formula & space group & case & functional & remark & result & observed \\
\hline
amorphous In-Ga-Zn oxide (In:Ga:Zn = 1:4:1) & - & Ga atom (bonded to 5 O; 3.53 Å from the defect) at an O vacancy holding one H (charge -1; as H on metal; the missing O was bonded to 3 Ga and 1 Zn; nearest metals Ga at 1.5 Å, Ga at 1.8 Å, Zn at 2.2 Å, Ga at 2.4 Å and Zn at 3.4 Å) & r²SCAN & not checked against measurements; a learned potential made the glass; it may ionize in a larger cell; metals trap two of the electrons, and in HSE06 such forms are almost never as stable as charge +1; without the cell's charged background, about 0.2 eV higher per unit of positive charge; with the core hole its sign may differ & initial-state gallium 1s core-electron binding energy minus its mean value in the film without defects -0.07 eV; Ga 1s binding energy shift without final-state effects, relative to the same atom in the absence of the defect -0.10 eV & - \\
HF cleavage of the Si-O bond of Si(CH2CH2CF3)(CH3)2-OSiH3, a cluster model of a silylated oxide or low-k film, in water & - & extra explicit waters: 3, etchant: 1 M, mechanism: associative & PBE0-D3(BJ)/SMD//B3LYP-D4 & this method missed its lab check & free energy of activation ΔG_act (25 °C, max. rise from reactants or any prior minimum) 112.9 kJ mol⁻¹; log10 of the Eyring rate constant per bond (s⁻¹) at 25 °C and 1 M etchant -7.0 & - \\
Zr–O bond-breaking reaction between HF2⁻ and Zr(OH)3-OSi(OH)3 (zirconium silicate in the cluster approximation) under aqueous conditions & - & 3 extra explicit H2O, [etchant] = 1 M, incoming ligand coordinates to the metal first & ωB97M-V/C-PCM//B3LYP-D4 & this method missed its lab check; includes the metal's uptake of water; the metal may hold too few waters; forms with a further bridge, which can be much lower, were left out & Gibbs free energy change at 25 °C from the separated reactants to transition state 1 (Zr-F bond-forming step) -40.2 kJ mol⁻¹; G_rel(TS2) at 25 °C (Zr–F bond making, isolated reactants = 0) -79.2 kJ mol⁻¹ & - \\
TiN & Fm-3m & C adatom on the (100) surface, C at the step of the unreconstructed (501) vicinal (step line [010], 10.5 Å terraces, 8.4 Å of step per C), neighbours 1 edge N and 1 edge Ti & PBEsol & converged only to about 0.04 eV & work-function shift Δφ with respect to the clean surface 0.65 eV & - \\
gas-phase reaction HfI3 → HfI2 + I & - & - & a collision-limit estimate on CCSD(T)//PBE0-D3(BJ) with Lindemann falloff & not checked against measurements & log10(k_max / s⁻¹) at 300 °C in 100 Pa N2, with k_max an upper bound on the rate constant -17.7 & - \\
reaction of Ga(CH3)2Cl with HCl to form Ga(CH3)Cl2 and CH4 in the gas phase & - & - & transition-state theory with Eckart tunneling on PBE0-D3(BJ)//ωB97X-D3(BJ) & the same calculation in ωB97M-V missed its lab check on rates & log₁₀ of the rate coefficient in cm³ molecule⁻¹ s⁻¹ at 100 °C in the high-pressure limit -16.8; log₁₀ of the rate coefficient in cm³ molecule⁻¹ s⁻¹ at 200 °C in the high-pressure limit -16.0; log₁₀ of the rate coefficient in cm³ molecule⁻¹ s⁻¹ at 300 °C in the high-pressure limit -15.5; log₁₀ of the rate coefficient in cm³ molecule⁻¹ s⁻¹ at 400 °C in the high-pressure limit -15.0 & - \\
heterobilayer of HfSSe atop HfSe2 obtained from AbC CbA stacking by shifting the upper layer 1/6 of the cell's long diagonal, S-Hf-Se from the bottom & - & commensurate cell strained to a common lattice, A/B/C lettering from the lowest plane up, upper case for anions, AbC AcB at a shift of 1/3 & r2SCAN+rVV10 & not checked against measurements & E − E(AbC AcB) 38.80 meV per unit cell; vdW gap d_vdW (atomic plane to atomic plane) 3.442 angstrom; electrostatic potential offset between vacuum plateaus (top minus bottom) -56.5 mV & - \\
ferroelectric orthorhombic HfO2 & - & (F(O)–Y(Hf)) defect complex, charge +1, spin 1/2, on the O site with 3 Hf at a mean 2.10 Å, about C1 symmetry, nucleus: O with 3 Hf at 2.09 to 2.17 Å, 2.7 Å from the atom with the most spin & r2SCAN on HSE06 geometries & the electron may be partly the host's own; in a test radical the isotropic part was over 25% off the all-electron value & Fermi contact hyperfine coupling a_iso of ¹⁷O -10.2 MHz; anisotropic ¹⁷O hyperfine coupling constant b (A∥ = a + 2b) -10.1 MHz & - \\
the aqueous oxidation of the Si-H bond of SiH-H on an edge of a ten-atom cage cut from silicon and capped with H, as on a (100) face (a cluster model of silicon) by H2O2 with HF & - & 3 further explicit waters, etchant at 1 mol/L, its parts already together, one-step oxidation & PBE0-D3(BJ)/SMD//B3LYP-D4 & this method missed its lab check & free energy of activation ΔG_act (25 °C, max. rise from reactants or any prior minimum) 122.6 kJ mol⁻¹; common logarithm of the transition-state theory (TST) rate per bond per second with 1 molar pre-associated etchant at 25 °C -8.7 & - \\
a-InGaZnO4 cooled at a rate of 3 × 10¹² K/s & - & O atom (bonded to 1 In and 2 Ga; 3.52 Å from the defect) at an O vacancy (charge +2; the missing O was bonded to 2 Ga and 2 Zn; nearest metals Ga at 2.1 Å, Zn at 2.2 Å, Zn at 2.3 Å, Ga at 2.4 Å and In at 3.4 Å) & HSE06 on r2SCAN geometries & such values missed their lab check; a learned potential made the glass & ¹⁷O C_Q 5.46 MHz & - \\
silanol-terminated SiO2 (α-cristobalite, (101) face) with 4.9 single ≡Si–OH sites per nm² & - & C atom (in C4H12NO3Si; bonded to 3 H and O) of the adsorbed product of the step O-SiMe2(NMe2)* + O3 → O-SiMe(NMe2)(OOOMe)* (earlier: SiMe2(NMe2)2 binds at O-H and loses NMe2 as HNMe2), adsorption density 0.61 nm⁻² & HSE06 ΔSCF on r2SCAN+rVV10 geometries & not checked against measurements; the product may have lower forms & C 1s binding energy shift relative to C bonded to 3 H and one Si in gas-phase SiMe2(NMe2)2 2.04 eV & - \\
amorphous Ga-Zn-O with Ga:Zn = 1:2 & - & O atom (bonded to 1 Ga and 3 Zn; 3.39 Å from the defect) at an O vacancy with one H 2.8 Å away (charge -1; as H on metal; the missing O was bonded to 3 Ga; the metals nearest to the vacant site are Ga at 1.5 Å, Ga at 1.6 Å, Ga at 2.5 Å, Zn at 3.3 Å and Zn at 3.7 Å) & r²SCAN & such values missed their lab check; a learned potential made the glass; metals trap two of the electrons, and in HSE06 such forms are almost never as stable as charge +1 & ¹⁷O C_Q 3.51 MHz; asymmetry parameter of the nuclear quadrupole interaction 0.76 & - \\
amorphous In-Zn oxide (In:Zn = 2:1) & - & Zn atom (bonded to 4 O at 1.91 to 2.06 Å) (the higher in coupling of 2 such), defect-free, quenched sample 5 & r2SCAN with semicore states & such values missed their lab check; a learned potential made the glass & ⁶⁷Zn C_Q 42.6 MHz & - \\
clean Ru(10-10) surface after uptake of 8.7 Cl atoms/nm² & - & 0.92 nm² surface cell & RPBE//r2SCAN+rVV10 & r2SCAN+rVV10 missed its lab check on level shifts; r2SCAN+rVV10's magnetism here may be an artefact & work function Φ 4.60 eV; modification-induced work function change, ΔΦ 0.03 eV & - \\
amorphous In-Ga-O with In:Ga = 1:2 & - & In atom (bonded to 5 O; 2.52 Å from the defect) at an O vacancy holding two H (charge +2; as one H on metal and a hydroxyl; the missing O was bonded to 2 In and 1 Ga; nearest metals Ga at 1.9 Å, In at 2.7 Å, Ga at 3.0 Å, Ga at 3.2 Å and In at 3.4 Å) & r²SCAN & such values missed their lab check, which had only other elements; a learned potential made the glass & QCC C_Q for In-115 -162 MHz; asymmetry parameter of the nuclear quadrupole interaction 0.71 & - \\
tin cluster (n = 3) on a monolayer WS2 support & - & unreacted with the surface & PBEsol & the same calculation in r2SCAN+rVV10 missed its lab check & relative energy of the upright or heaped isomer with respect to the flat-lying isomer 0.18 eV & - \\
diamond cubic Si & - & (Au(Si)–In(Si)) defect complex, charge 0, spin 1, about C3v symmetry, nucleus: Si with 4 Si at 2.34 to 2.36 Å, 3.93 Å from the atom with the most spin, mean of 6 alike & HSE06 & the ground state is unsure; the isotropic part lacks core polarization & smallest-magnitude principal value of the ²⁹Si hyperfine tensor -0.82 MHz; ²⁹Si principal hyperfine coupling constant (intermediate in magnitude) -1.00 MHz; ²⁹Si A-tensor eigenvalue of greatest magnitude -6.62 MHz & - \\
elementary step CH3CH2I* → CH2CH2I* + H* on I-covered Rh(111) with 5.0 preadsorbed I atoms per nm² & - & surface cell area 1.01 nm² & RPBE//rev-vdW-DF2 & the reactant is unbound in this method, so this means little & activation barrier relative to the adsorbed reactant 1.69 eV & - \\
O_i point defect near the interface of a-La2O3 on a-SiO2 & - & 4.8 Å into the amorphous SiO2 from interface 2, bonded to 1 O + 1 Si at charge 0, bonded to 2 Si at charge -2, Fermi level at the VBM of amorphous La2O3, against O2 molecules & HISS & one site in one model; includes a wider rearrangement of the stack; the defect moves or rebonds away from this site; not converged with the cell's size; its depth differs with its charge; not checked against measurements & formation energy (q = -2) 3.55 eV & - \\
diamond-cubic Ge & Fd-3m & Cu on Ge's site & DD-RSH-CAM & an unsure finite-size correction; spin-orbit coupling matters here, and is left out; may be too deep; less sure for a partly filled d or f shell; this method missed its lab check & (0/-) level relative to the valence band maximum 0.12 eV; (0/-) level's depth below the conduction band minimum 0.60 eV & Ge (Fd-3m): defect level above the valence band = 0.041 eV (for Cu, acceptor), defect level below the conduction band = 0.26 eV (for Cu, acceptor) \\
[Ru(C10H12N2O8)(H2O)]2- in aqueous media & - & octahedral, singlet, ligand bound by 2 amine N and 3 carboxyl O; ligand, in any protonation state: ethylenediaminetetraacetate & ωB97M-V/SMD//B3LYP-D4 with 12 explicit outer waters & - & combined IAO charge of all outer-sphere H2O molecules -0.59 e & - \\
HfC & Fm-3m & Ca on Hf's site & optB86b-vdW on r2SCAN geometries & not checked against measurements & Ca impurity formation energy, referenced to bulk Ca and bulk Hf 4.29 eV & - \\
zinc-blende InP & F-43m & B(P) defect, charge q = 0, 2S = 2 & PBEsol & rough, as its electronic state depends on the k-points; sensitive to a small gap between the defect's levels & harmonic boron–indium stretch constant for the 3 closest indium atoms 5.5 eV/Å²; B–In stretching force constant for the 4th nearest In atom 5.8 eV/Å² & - \\
CH3Cl on Al-terminated ZrAl3(110) with the ZrAl₃-type (D0₂₃) structure & - & - & detailed balance with unit sticking on optB88-vdW//rev-vdW-DF2 & the same calculation in rev-vdW-DF2 missed its lab check on binding energies & log10 k_des (s⁻¹) at 200 °C 10.7; log10 k_des (s⁻¹) at 300 °C 11.2; log10 k_des (s⁻¹) at 400 °C 11.6 & - \\
anatase polymorph of TiO2 with 2 Zn and 4 Sb incorporated substitutionally at Ti sites for every 12 formula units & - & lowest arrangement found, stress-free, space group Cc, the ideal anatase cell's axes a ≤ b & LDA & the same calculation in PBEsol on the r2SCAN+rVV10 structure missed its lab check & ε∞ along a 5.18; ion-clamped dielectric constant along b 5.21; ε∞ (E ∥ c) 5.07 & - \\
ligand-exchange intermediate for NiCl2(g) + AlI3(g) → NiClI(g) + AlClI2(g) & - & spin triplet, original bonds retained alongside the new ones & ωB97X-V & - & Al–Cl separation for the bond created by the reaction 2.20 angstrom; Mayer bond index of the Al-Cl bond that the reaction creates 0.84 & - \\
AlCo & Pm-3m & pure shear stress on the (123) plane in the [-1-11] direction & PBEsol & the same calculation in r2SCAN missed its lab check & ideal shear strength (ISS) taken as the first peak in true stress 12.6 GPa & - \\
the aqueous cleavage of the Si-O bond of Si(CH3)(OH)2-OSiH3 (a cluster model of a low-k organosilicate) by H3PO4 with H3O⁺ & - & 3 further explicit waters, etchant at 1 mol/L, its parts already together, associative path & ωB97M-V/SMD//B3LYP-D4 & this method missed its lab check; the change with temperature is unreliable & free energy of activation ΔG_act (80 °C, max. rise from reactants or any prior minimum) 95.8 kJ mol⁻¹; common logarithm of the transition-state theory (TST) rate per bond per second with 1 molar pre-associated etchant at 80 °C -1.3; common logarithm of the transition-state theory (TST) rate per bond per second with 1 molar pre-associated etchant at 160 °C -0.8 & - \\
gaseous CH4 & - & name: methane & binary-encounter-Bethe (BEB) theory on G0W0 levels//ωB97X-D3(BJ) & not checked against measurements & total electron-impact ionization cross section at 15 eV 0.103 Å²; total electron-impact ionization cross section at 20 eV 0.987 Å²; total electron-impact ionization cross section at 30 eV 2.27 Å²; total electron-impact ionization cross section at 50 eV 3.31 Å²; total electron-impact ionization cross section at 70 eV 3.53 Å²; total electron-impact ionization cross section at 100 eV 3.43 Å² & - \\
gaseous ScCl3(thf) & - & name: trichloro(tetrahydrofuran)scandium & ωB97M-V//ωB97X-D3(BJ) & - & Sc 3d contribution to the orbital occupied by the extra electron at the optimized anion geometry 61 %; Sc 4s contribution to the orbital occupied by the extra electron at the optimized anion geometry 14 %; added-electron orbital character not attributable to occupied free-atom shells (geometry-optimized anion) 22 %; r.m.s. radius of the attached electron's orbital in the geometry-optimised anion 1.6 angstrom & - \\
wurtzite AlN & P6_3mc & (Sc(Al)–V(N)) defect complex, charge +2, spin 1/2, about Cs symmetry, nucleus: Al with 3 N at 1.82 to 1.84 Å, 3.25 Å from the atom with the most spin, mean of 2 alike & PBEsol on HSE06 geometries & - & e²qQ/h of ²⁷Al 22.6 MHz; Voronoi spin population of the atom 0.201 electrons & - \\
regular As-As bond with an added H atom near the Al2O3/As-terminated In0.5Ga0.5As(001) interface & - & In0.5Ga0.5As side of interface 2 with Al2O3 (lower In0.5Ga0.5As(001) face, As-terminated), distance 1.2 Å & HSE06 & one site in one model; includes a wider rearrangement of the stack; the passivant doesn't stay bonded at the defect; not checked against measurements & detachment energy of hydrogen as a free atom, with the charge state staying at +1 3.22 eV & - \\